B2 Ca1 Rh2 (Fddd, orthorhombic), at 600 K by r2SCAN => frequency ω at which the normalized cumulative κ_L reaches 50% 79 1/cm, frequency ω at which the normalized cumulative κ_L reaches 90% 188 1/cm
As2 Ba1 Cu2 O8 (P21/c, monoclinic), at 300 K by r2SCAN => frequency ω at which the normalized cumulative κ_L reaches 50% 46 1/cm, frequency ω at which the normalized cumulative κ_L reaches 90% 203 1/cm
orthorhombic Ni3(AsO4)2, at 600 K by r2SCAN+U => frequency ω at which the normalized cumulative κ_L reaches 50% 77 1/cm, frequency ω at which the normalized cumulative κ_L reaches 90% 166 1/cm
Ca1 Ga2 P2 (P63/mmc, hexagonal), at 600 K by r2SCAN => frequency ω at which the normalized cumulative κ_L reaches 50% 76 1/cm, frequency ω at which the normalized cumulative κ_L reaches 90% 171 1/cm
Cr4 Mn1 S8 Zn1 (F-43m, cubic), at 600 K by r2SCAN => frequency ω at which the normalized cumulative κ_L reaches 50% 63 1/cm, frequency ω at which the normalized cumulative κ_L reaches 90% 152 1/cm
I6 Pb1 Th1 (P-31c, trigonal), at 300 K by r2SCAN+rVV10 => frequency ω at which the normalized cumulative κ_L reaches 50% 17 1/cm, frequency ω at which the normalized cumulative κ_L reaches 90% 106 1/cm
Cd1 P2 (Pna21, orthorhombic), at 300 K by r2SCAN => frequency ω at which the normalized cumulative κ_L reaches 50% 31 1/cm, frequency ω at which the normalized cumulative κ_L reaches 90% 62 1/cm
S1 Se7 Zn8 (F-43m, cubic), at 600 K by r2SCAN => frequency ω at which the normalized cumulative κ_L reaches 50% 38 1/cm, frequency ω at which the normalized cumulative κ_L reaches 90% 91 1/cm
Ba2 Mg1 S5 Zr1 (Cmc21, orthorhombic), at 300 K by r2SCAN+rVV10 => frequency ω at which the normalized cumulative κ_L reaches 50% 39 1/cm, frequency ω at which the normalized cumulative κ_L reaches 90% 112 1/cm
CaMg2MnSe4 (I4/mmm), at 300 K by r2SCAN => frequency ω at which the normalized cumulative κ_L reaches 50% 43 1/cm, frequency ω at which the normalized cumulative κ_L reaches 90% 156 1/cm
Cu6 S8 Ta1 V1 (P-4m2, tetragonal), at 300 K by r2SCAN => frequency ω at which the normalized cumulative κ_L reaches 50% 35 1/cm, frequency ω at which the normalized cumulative κ_L reaches 90% 64 1/cm
Mn1 Se4 Ta2 (C2/m, monoclinic), at 300 K by r2SCAN => frequency ω at which the normalized cumulative κ_L reaches 50% 51 1/cm, frequency ω at which the normalized cumulative κ_L reaches 90% 130 1/cm